Simulation summary

Calculations on fcc Cu Σ5 (310)[001] symmetric tilt grain boundary with Mg segregant (substitutional at Cu site, 4.95 solute atoms/nm²) with r²SCAN + Landauer transport (remark: this method missed its lab check on pure metals' clean boundaries; may not be converged) yield a segregation-induced change in GB specific resistance of 0 fΩ m², a specific resistance (resistance × area) of 0.153 fΩ m², a mean reflection coefficient for electrons of 14.9 % and an area-normalized Landauer conductance of 0.9745 ×10¹⁵ S/m². Calculations on interstitial C at the asymmetric 61.9° grain boundary (1 -5 5)/(-7 -1 1) (Σ17) in bcc Mo (site ranked 54 of 64 from the most stable by a learned potential, 0.71 solute atoms per nm²) with PBEsol + Landauer transport (remark: the same calculation in r2SCAN missed its lab check on pure metals' clean boundaries) yield a segregation-induced change in GB specific resistance of 0.041 fΩ m², a specific resistance (resistance × area) of 0.940 fΩ m², a mean probability of electron backscattering into the (1 $\bar{5}$ 5) grain for incidence from that grain of 52.7 %, a mean probability of electron backscattering into the ($\bar{7}$ $\bar{1}$ 1) grain for incidence from that grain of 55.1 % and an area-normalized Landauer conductance of 0.5734 ×10¹⁵ S/m². With r²SCAN + Landauer transport, we obtain for the fcc Ir Σ9 (221)[1$\bar{1}$0] symmetrical tilt grain boundary containing Cl (substitutional at Ir site, 1.13 solute atoms/nm²) (remark: this method missed its lab check on pure metals' clean boundaries; may not be converged) a segregation-induced change in GB specific resistance of 0.047 fΩ m², a specific resistance (resistance × area) of 0.681 fΩ m², a mean reflection coefficient for electrons of 57.1 % and an area-normalized Landauer conductance of 0.8389 ×10¹⁵ S/m². With LAK + Landauer transport, we obtain for B at the (11$\bar{2}$2)[1$\bar{1}$00] symmetric tilt grain boundary in hcp Ru (interstitial dopant, areal concentration 1.06×10¹⁸ m⁻²) (remark: the same calculation in r2SCAN missed its lab check on pure metals' clean boundaries; may not be converged) a segregation-induced change in GB specific resistance of 0.001 fΩ m², a specific resistance (resistance × area) of 0.394 fΩ m², a mean reflection coefficient for electrons of 39.9 % and an area-normalized Landauer conductance of 1.012 ×10¹⁵ S/m². Calculations on the CsCl-type NiAl Σ3 (111)[1$\bar{1}$0] symmetric tilt boundary with Cu replacing Al (with 7.04 solute atoms per square nanometre) with PBEsol + Landauer transport (remark: the same calculation in r2SCAN missed its lab check on pure metals' clean boundaries; the solute hardly binds there; the solute's site lies off the boundary plane; may not be converged) yield a segregation-induced change in GB specific resistance of 0.328 fΩ m², a specific resistance (resistance × area) of 1.01 fΩ m², a mean reflection coefficient for electrons of 52.2 % and an area-normalized Landauer conductance of 0.5180 ×10¹⁵ S/m². Calculations on the interstitially B-doped Σ5 (210)[001] STGB in Al$_3$Sc (AuCu3 type) (with 0.89 solute atoms per square nanometre) with PBEsol + Landauer transport (remark: the same calculation in r2SCAN missed its lab check on pure metals' clean boundaries; may not be converged) yield a segregation-induced change in GB specific resistance of 0.21 fΩ m², a specific resistance (resistance × area) of 1.69 fΩ m², a mean reflection coefficient for electrons of 49.5 % and an area-normalized Landauer conductance of 0.2924 ×10¹⁵ S/m². With PBEsol + Landauer transport, we obtain for the titanium-containing Σ = 5 (001) twist boundary in face-centred cubic Rh (substitutional at Rh site, 2.77 solute atoms/nm²) (remark: the same calculation in r2SCAN missed its lab check on pure metals' clean boundaries; the solute changed the boundary's structure; may not be converged) a segregation-induced change in GB specific resistance of 0.103 fΩ m², a specific resistance (resistance × area) of 0.524 fΩ m², a mean reflection coefficient for electrons of 55.3 % and an area-normalized Landauer conductance of 1.056 ×10¹⁵ S/m². With r²SCAN + Landauer transport, we obtain for the Σ5 (310)[001] symmetric tilt GB in CsCl-type RuAl with Ti on Al sites (with 3.55 solute atoms per square nanometre) (remark: this method missed its lab check on pure metals' clean boundaries; the solute hardly binds there; the solute's site lies off the boundary plane; may not be converged) a segregation-induced change in GB specific resistance of 0.13 fΩ m², a specific resistance (resistance × area) of 2.52 fΩ m², a mean reflection coefficient for electrons of 76.7 % and an area-normalized Landauer conductance of 0.3043 ×10¹⁵ S/m².